First-principles data

When InGaTe2 in R3m is calculated with HSE06+D3, the theoretical least direct gap is 0.84 eV, the density is 5.87 g/cm³ and the energy above competing phases is 23 meV/atom.
We ran r²SCAN, of the electrons alone on γ-Ag10Te4Br3 and found that its refractive index is 3.093 and its birefringence is 0.032.
We ran phonons alone in PBEsol, at 300 K on LaLuCd2In2 in P3m1 and found that its mean free path of electrons at 300 K is 19.1 nm.
When K2GeF6 in P-3m1 is calculated with r²SCAN+rVV10, the density is 3.61 g/cm³ and the cohesive energy is 4.30 eV/atom. When it is measured, the density is 3.32 g/cm³.